First-principles data

compound & symmetry & system & functional & remark & result \\
\hline
4H-SiC & P63mc & interstitial Ti, 4H polytype, charge +2, spin 1, about C3v symmetry, nucleus: Ti with 6 C at 2.09 to 2.34 Å and 6 Si at 2.22 to 2.53 Å, part of the defect and with the most spin & PBEsol on HSE06 geometries & - & net spin on the atom (in its Voronoi cell) 0.969 electrons \\
amorphous gallium zinc oxide with an atomic Ga:Zn ratio of 5:1 & - & Ga atom (neighbours O at 1.84, 1.87, 1.91, 1.97 and 2.08 Å; nearest metal Ga at 2.89 Å; 4.48 Å from the defect) at an O vacancy (charge +1; the missing O was bonded to 1 Ga and 2 Zn; nearest metals Ga at 1.9 Å, Zn at 2.3 Å, Zn at 2.5 Å, Ga at 3.3 Å and Ga at 3.5 Å) & r²SCAN & not checked against measurements; a learned potential made the glass; this method's Ga and In couplings were 30 to 70% too small in two measured radicals; the isotropic part lacks core polarization; this form is never the stable one in HSE06 & isotropic ⁶⁹Ga hyperfine coupling 39.8 MHz; principal ⁶⁹Ga hyperfine value (smallest in size) 37.7 MHz; principal ⁶⁹Ga hyperfine value (middle in size) 38.5 MHz; principal ⁶⁹Ga hyperfine value (largest in size) 43.2 MHz \\
Ag & Fm-3m, No. 225 & molybdenum on the silver sublattice at the γ_us configuration for (111) slip by 1/6[11-2] & RPBE on r2SCAN geometries & not checked against measurements & segregation energy (on the site nearest the fault plane, negative if bound) 0.034 eV; segregation energy (on the lowest site near the fault, negative if bound) 0.000 eV \\
gas-phase reaction Fe(CO)4(PF3) → Fe(CO)3(PF3) + CO & - & - & a collision-limit estimate on ωB97M-V//PBE0-D3(BJ) & not checked against measurements; unsure, as CCSD(T) disagrees & log10 of an upper bound on the high-pressure rate constant in s⁻¹ (200 °C) 3.8; log10 of an upper bound on the high-pressure rate constant in s⁻¹ (300 °C) 6.4; log10 of an upper bound on the high-pressure rate constant in s⁻¹ (400 °C) 8.3 \\
Al(CH3)BrCl(ads) → Al(CH3)Cl(ads) + Br(ads) on Al-terminated Al3Ta(110) & - & - & RPBE//rev-vdW-DF2 & this method puts whole depositions too far uphill & reaction energy (each species adsorbed separately) 0.29 eV \\
gaseous SeO2(OH)2 & - & name: dihydroxodioxoselenium & CCSD(T)//ωB97X-D3(BJ) & not checked against measurements & vertical ionization energy 12.15 eV; adiabatic ionization energy 11.40 eV; vertical electron affinity 0.18 eV; adiabatic electron affinity 1.63 eV; anion vertical detachment energy 3.58 eV \\
amorphous form of In2O3 & - & In atom (bonded to 6 O; 3.33 Å from the defect) at interstitial H (charge +1; as a hydroxyl; nearest metals In at 2.4 Å, In at 2.4 Å, In at 2.8 Å, In at 2.9 Å and In at 3.3 Å) & r²SCAN & not checked against measurements; a learned potential made the glass; without the cell's charged background, about 0.2 eV higher per unit of positive charge; with the core hole its sign may differ & initial-state In 1s binding-energy shift (relative to its element's mean in the defect-free film) 0.09 eV; initial-state In 1s binding-energy shift (relative to the same atom without the defect) 0.09 eV \\
wurtzite-type GaN with magnesium substituted on 16.7% and niobium on 8.33% of the cation sites & - & fully relaxed, one Ga36Mg8Nb4N48 SQS, uniform switching through the layered hexagonal (P6_3/mmc) structure & r²SCAN & the same calculation in r2SCAN+rVV10 missed its lab check; real films switch at far lower fields & intrinsic coercive field from the path's steepest slope (forward) 32.8 MV/cm; intrinsic coercive field from the path's steepest slope (backward) 30.9 MV/cm \\
Ge-I & - & Al_{Ge}-P_{Ge} associate, at the measured lattice, charge 0, atom: Al with 1 P at 2.41 Å and 3 Ge at 2.45 to 2.46 Å, part of the defect & HSE06 ΔSCF on r2SCAN geometries & such values missed their lab check, which had only other elements; one k-point can split like atoms by about 0.3 eV & core-level Al 2p binding-energy shift (relative to Al on Ge's site at charge -1) 0.69 eV \\
ferroelectric Pca2_1 ZrO2(001) film sandwiched between Hf-terminated HfN(111) electrodes under short-circuit conditions & - & d = 8 cation planes, B1-phase HfN strained to be commensurate with the film, one domain, abrupt junctions, P referred to the cubic fluorite parent phase & RPBE on r2SCAN+rVV10 geometries & the same calculation in r2SCAN+rVV10 missed its lab check; a band edge is near the Fermi level in r2SCAN+rVV10, so carriers may spill into the film; includes any change in the interface's bonding & change in the electron barrier on polarization switching (pointing away from the electrode minus toward it) 0.64 eV \\
gas-phase dissociation GaCl(NMe2)2 → Ga(NMe2)2 + Cl & - & - & r2SCAN-D4//ωB97X-D3(BJ) & not checked against measurements & bond dissociation energy at 0 K 4.45 eV \\
Mo2N & I41/amd, No. 141 & Ni diffusion by exchange with a vacancy, substituting for Mo, as a complex with a vacant Mo site & HSE06 on r2SCAN geometries & not checked against measurements; the host's order may not be its lowest; the perfect host can distort, which makes this less sure; a lower path may be missing; activation energies built on it missed their lab check & upper bound on the migration barrier (in all three dimensions) 2.67 eV \\
initially clean amorphous InGaZnO4 with 0.9 O atoms per nm² each replaced by 2 Br & - & removal of one surface atom as ZnBr2(g), surface area of 1.16 nm² per cell & rev-vdW-DF2//r2SCAN+rVV10 & not checked against measurements; an upper bound; one patch of a glass that a learned potential made & removal energy (at the easiest site found, with any ligands taken from the surface) 3.80 eV \\
gas-phase silylation Ir(MeCp)(chd) + SiH4 → Ir(SiH3)(chd) + MeCpH & - & MeCpH: 1-methylcyclopentadiene, chd: 1,3-cyclohexadiene & transition-state theory with Eckart tunneling on ωB97M-V//ωB97X-D3(BJ) & not checked against measurements; in ωB97M-V at 300 °C it's limited by the products' separation, so only an upper bound; part of the path wasn't followed, so the barrier may be higher & log10 of the reaction probability per collision (100 °C, high-pressure limit) -27.0; log10 of the reaction probability per collision (200 °C, high-pressure limit) -20.7; log10 of the reaction probability per collision (300 °C, high-pressure limit) -16.6; log10 of the reaction probability per collision (400 °C, high-pressure limit) -13.7 \\
amorphous SiO2 presenting 1.4 free OH per nm² & - & reaction Si* + CH3COOH(g) → Si(CH3COO)* + H* (on O) at a top Si atom (originally bonded to 4 O), surface area of 1.45 nm² per cell & RPBE//r2SCAN+rVV10 & not checked against measurements; one patch of a glass that a learned potential made; the site is in a strained three-membered ring; the surface is metastable, as it has a lower form & reaction energy of the ligand's uptake -0.81 eV \\
Al(C2H5)2* dissociation into Al(C2H5)* and C2H5* on the Al/Ir-terminated IrAl(110) surface & - & - & RPBE//rev-vdW-DF2 & - & activation barrier from the adsorbed reactant 0.30 eV \\
AlN(10-10), with one NH2 on each top Al and one H on each top N & - & band of the antisymmetric C-H stretch of CH3 bonded to C (6 modes per cell) at the reacting site after the step N-H* + Hf(NEtMe)4 → N-Hf(NEtMe)3* + HNEtMe, 0.9 nm² cell & r2SCAN+rVV10 & noisy force constants; the product may have lower forms & harmonic wavenumber of the band's lowest mode 3078 cm-1; harmonic wavenumber of the band's highest mode 3102 cm-1 \\
gaseous Ni(acac)2⁻ & - & doublet, anion of: bis(acetylacetonato)nickel & ωB97X-D3(BJ) & - & zero-point energy 6.104 eV \\
one HCl molecule on free-standing graphene with a ten-atom hole (two fused rings) whose 8 rim atoms each carry one H & - & - & r2SCAN+rVV10 & r2SCAN+rVV10 missed its lab check on the few such cases measured & energy relative to the free gas (at the transition state for passing through) 0.189 eV; adsorption energy (in its physisorption well, negative if bound) -0.261 eV; barrier to pass through the sheet from its physisorption well 0.45 eV \\
reaction Al(CH3CH(CH2)CH3)2(EtCp)* → Al(CH3CH(CH2)CH3)2* + (EtCp)* on Al/Co-terminated CoAl(110) & - & - & optB88-vdW//rev-vdW-DF2 & the same calculation in rev-vdW-DF2 missed its lab check & energy of the transition state relative to the gas-phase reactant -2.47 eV \\
vacancy-compensated Zn-doped ZrO2 (monoclinic, P21/c) with 6.25% Zn on cation sites and 3.12% vacancies on O sites & - & zero external stress, random alloy modelled by one Zr30Zn2O62 SQS & HSE06 & - & mean static permittivity (at fixed strain) 18.9; lowest principal static permittivity (at fixed strain) 16.2; middle principal static permittivity (at fixed strain) 19.7; highest principal static permittivity (at fixed strain) 20.8 \\
zinc-blende BP & - & Zn on B's site & HSE06 & - & distance from the Zn atom to its nearest neighbour, P (charge 0) 2.15 Å; displacement of the Zn atom from the lattice site (charge 0) 0.05 Å; distance from the Zn atom to its nearest neighbour, P (charge -1) 2.15 Å; displacement of the Zn atom from the lattice site (charge -1) 0.02 Å \\
2H-Se2W & P63/mmc, No. 194 & N_{Se}-H_{i} associate, polytype 2H, measured unit-cell dimensions, charge q = 0 & r²SCAN & such values missed their lab check, which had only other elements & initial-state W 4f binding-energy shift from the perfect crystal (mean over 3 atoms 2.4 Å from the defect's centre) 0.10 eV; initial-state Se 3d binding-energy shift from the perfect crystal (mean over 6 atoms 3.2 Å from the defect's centre) -0.04 eV; initial-state Se 3d binding-energy shift from the perfect crystal (one atom 3.3 Å from the defect's centre) -0.01 eV; initial-state Se 3d binding-energy shift from the perfect crystal (mean over 3 atoms 3.8 Å from the defect's centre) 0.02 eV; initial-state W 4f binding-energy shift from the perfect crystal (one atom 4.1 Å from the defect's centre) -0.02 eV \\
aqueous [In(C2H4NO2)(OH)(H2O)3]⁺ & - & distorted octahedral, singlet, ligand bound by 1 amine N and 1 carboxyl O; ligand, in any protonation state: glycinate & B3LYP-D4/C-PCM with no outer waters & - & O-H bond length of the most positive H 0.973 Å; zero-point energy 408.9 kJ/mol; coordination number of In 6 \\